First-principles data

InGaZnO4, recoiling O atom, layered, Ga/Zn-ordered structure, axes b < a < c, bonded to 2 Ga and 2 Zn, 182-atom cell at 0 K, kicked along [0.54 1 0.46], 52° from pointing at a bonded neighbour, on a line that passes 1.1 Å from the In atom 4.6 Å ahead / r2SCAN molecular dynamics / peak kinetic energy of the most energetic secondary recoil for a primary recoil of 11.9 eV 0.8 eV / peak kinetic energy of the most energetic secondary recoil for a primary recoil of 13.1 eV 1.2 eV